Calculated properties

Ga$_{2}$Ba$_{6}$I$_{3}$Br in No. 12 | r2SCAN+rVV10 | Ga-projected spin moment magnitude from a calculation with spin-orbit coupling: 0.30 Bohr magnetons | net spin magnetic moment including spin–orbit interaction: 0.21 μB per formula unit